Computed values

Calculations on BaSn$_2$Ge$_2$ [I4/mmm, #139] with PBEsol yield a bulk modulus of 46 GPa.
With r²SCAN, we obtain for BeMgSn$_2$P$_4$ [I-42m, #121] a calculated band gap of 1.1 eV.